{"formula": "BaSr2Ti3O9", "sg": "P-3m1", "case": "+1.5% biaxial strain in the (0001) plane", "xc": "SevenNet-l3i5 (machine-learned potential)", "volume [Å³ per atom]": 12.8}
{"formula": "ordered In0.6Al0.4N", "sg": "I-4m2, No. 119", "xc": "AM05", "volume [Å³ per atom]": 13.5}
{"formula": "BiRuTi2O6", "sg": "R3, No. 146", "xc": "r²SCAN", "remark": "doubtful: it includes the strain energy of another functional's geometry", "formation energy [eV per atom]": -2.12}
{"formula": "TiMoN2O2", "sg": "C2/m, No. 12", "case": "ε_biax = +0.5% in the (010) plane", "xc": "PBEsol", "calculated smallest direct gap [eV]": 1.584}